Computed values

| Formula | System | Method | Remark | Result |
|---|---|---|---|---|
| vacuum-separated ZrO2 (-111) slab containing 5 cation layers and constructed from the monoclinic structure (space group P21/c) | with 1 HF taken up on each face per 44 Å² cell | r²SCAN+rVV10 | not checked against measurements; sensitive to the arrangement of H; the k-mesh can miss a band edge | energy from the valence band maximum to the vacuum level (average of both surfaces) 6.82 eV; χ (mean of both faces) 2.53 eV; calculated electronic band gap (counting any surface states) 4.29 eV |
| a free-standing (001) film of 4 cation layers cut from monoclinic (P21/c) Hf0.5Zr0.5O2 | Hf and Zr in alternate planes, in-plane lattice relaxed, with areas as cut, bare | one-shot HSE06 on r²SCAN+rVV10 orbitals and geometries | not checked against measurements; the film left that phase as it relaxed, and what it became depends on the search; the k-mesh can miss a band edge | energy from the valence band maximum to the vacuum level (average of both surfaces) 9.21 eV; χ (mean of both faces) 3.02 eV; calculated electronic band gap (counting any surface states) 6.20 eV |
| freestanding HfO2 membrane with (100) faces and 8 cation layers, derived from the tetragonal P42/nmc polymorph | indexed on a 3.6 × 3.6 × 5.2 Å cell, with 1 × (O replaced by 2 F) on each face per 37 Å² cell | HSE06 on r²SCAN+rVV10 geometries | not checked against measurements; it may have no barrier to the lower form; only metastable; the k-mesh can miss a band edge | ionisation energy on the higher-vacuum-level side 9.78 eV; ionization energy of the surface with the lower vacuum level 9.13 eV; EA (higher-vacuum-level surface) 3.96 eV; depth of the conduction band minimum below the lower of the two surface vacuum levels 3.31 eV; calculated electronic band gap (counting any surface states) 5.82 eV |